DFT results

product adduct in the gas-phase ligand-exchange reaction of SiF4 with AlH(CH3)2 to give SiHF3 and Al(CH3)2F, spin multiplicity 1 by r²SCAN-D4//ωB97X-D3(BJ) (remark: not checked against measurements) → 298 K enthalpy referenced to the isolated reactants -93.2 kJ/mol
pre-reaction complex of the gas-phase ligand exchange Rh(CH2CHCH2)3 + Al(CH3)3 → Rh(CH2CHCH2)2(CH3) + Al(CH2CHCH2)(CH3)2, spin multiplicity 1 by PW6B95-D3(BJ)//ωB97X-D3(BJ) (remark: not checked against measurements) → 298 K enthalpy referenced to the isolated reactants -46.9 kJ/mol
reactant-complex minimum on the gas-phase potential energy surface for HfI4 + SiH(OSiH3)3 → Hf(Si(OSiH3)3)I3 + HI, singlet; second reactant: a molecular model of a hydride; surface modeled: silica by PBE0-D3(BJ)//ωB97X-D3(BJ) (remark: not checked against measurements) → 298 K enthalpy referenced to the isolated reactants -38.6 kJ/mol
MoO2Br2···H2O reactant complex on the gas-phase addition pathway to MoO(OH)2Br2, spin multiplicity 1 by r²SCAN-D4//ωB97X-D3(BJ) (remark: not checked against measurements) → 298 K enthalpy referenced to the isolated reactants -31.3 kJ/mol
product complex of the gas-phase reaction Hf(CH3O)(MeCp)2(CH3) + Si(OH)(NH2)3 → Hf(OSi(NH2)3)(CH3O)(MeCp)(CH3) + MeCpH, singlet; second reactant: a molecular model of a silanol on nitride; surface modeled: silicon nitride; MeCpH: 1-methylcyclopentadiene by ωB97M-V//ωB97X-D3(BJ) (remark: not checked against measurements) → 298 K enthalpy referenced to the isolated reactants -51.0 kJ/mol
reactant-side complex (gas-phase insertion, TaCl5 + SiH2 → Ta(SiH2Cl)Cl4), spin multiplicity 1 by PBE0-D3(BJ)//ωB97X-D3(BJ) (remark: not checked against measurements) → 298 K enthalpy referenced to the isolated reactants -122.0 kJ/mol
intermediate in the gas-phase reaction IrCl(CO)3 + Si2H6 → Ir(SiH3)(CO)3 + SiH3Cl, singlet, whose only reacting bonds are the old Ir-Cl and the new Ir-Si, off the path by r²SCAN-D4//ωB97X-D3(BJ) (remark: not checked against measurements) → 298 K enthalpy referenced to the isolated reactants -89.2 kJ/mol
the reactant complex of the gas-phase abstraction Zn(CH3)2 + H → Zn(CH2)(CH3) + H2, doublet by r²SCAN-D4//ωB97X-D3(BJ) (remark: not checked against measurements) → 298 K enthalpy referenced to the isolated reactants -51.2 kJ/mol